First-principles data

With DFT-HSE06, we obtain for the (11-20) surface of MgPbSnSe3 (P3m1) (8.3 Å film) a mean distance to the nearest neighbour of 2.683 Å, a distance between the film's outermost nuclei of 6.872 Å and a shortest distance between two atoms of 2.578 Å.

Calculations on a (110)-oriented film of YAuCuIn (thickness ≈ 10 Å, Cd substituted for the outermost Au) with DFT-PBEsol yield a mean distance to the nearest neighbour of 2.854 Å, a height between the outermost atoms of 8.494 Å and a distance from a replaced site to the nearest atom of the rest of the film of 2.902 Å.

Calculations on the (0001) surface of Tb2O3 (P-3m1) (5.8 Å film) with DFT-PBEsol yield a mean distance to the nearest neighbour of 2.277 Å, a distance between the film's outermost nuclei of 4.123 Å and a shortest distance between two atoms of 2.211 Å.

Calculations on the (010) surface plane of Al₂GaP₂As (Imm2) (7.8 Å thin film) with DFT-r2SCAN yield a mean distance to the nearest neighbour of 2.350 Å, a distance between the film's outermost nuclei of 6.335 Å and a shortest distance between two atoms of 2.323 Å.

Calculations on the (11-20) surface of Ru3Co2Ni (P3m1) (5.3 Å film) with DFT-PBEsol yield a mean distance to the nearest neighbour of 2.413 Å, a distance between the film's outermost nuclei of 3.878 Å and a shortest distance between two atoms of 2.307 Å.

Calculations on the (010) surface plane of Ti₃Ru (Immm) (6.7 Å thin film) with DFT-r2SCAN yield a mean distance to the nearest neighbour of 2.563 Å, a distance between the film's outermost nuclei of 4.583 Å and a shortest distance between two atoms of 2.529 Å.

With DFT-HSE06, we obtain for the (11-20) surface of CaBi2O6 (P-31m) (11.1 Å film) a mean distance to the nearest neighbour of 2.082 Å, a distance between the film's outermost nuclei of 10.18 Å and a shortest distance between two atoms of 1.946 Å.

Calculations on the (11-20) surface of CdZn4Se2Te3 (R3m) (8.4 Å film) with DFT-HSE06 yield a mean distance to the nearest neighbour of 2.538 Å, a distance between the film's outermost nuclei of 7.546 Å and a shortest distance between two atoms of 2.400 Å.

Calculations on the (110) surface plane of AuGeP₂ (I4̄2d) (7.8 Å thin film) with DFT-r2SCAN yield a mean distance to the nearest neighbour of 2.328 Å, a distance between the film's outermost nuclei of 6.297 Å and a shortest distance between two atoms of 2.274 Å.

Calculations on the (110) surface plane of HfNbIn (I4mm) (22.6 Å thin film) with DFT-r2SCAN yield a mean distance to the nearest neighbour of 2.922 Å, a distance between the film's outermost nuclei of 20.84 Å and a shortest distance between two atoms of 2.827 Å.

With DFT-HSE06, we obtain for the (112̄0) surface plane of InGa₃PAs₃ (R3m) (4.0 Å thin film) a mean distance to the nearest neighbour of 2.392 Å, a distance between the film's outermost nuclei of 2.900 Å and a shortest distance between two atoms of 2.290 Å.

With DFT-r2SCAN, we obtain for the (001) surface plane of HfTi₅Ga₆ (Immm) (11.9 Å thin film) a mean distance to the nearest neighbour of 2.776 Å, a distance between the film's outermost nuclei of 10.12 Å and a shortest distance between two atoms of 2.735 Å.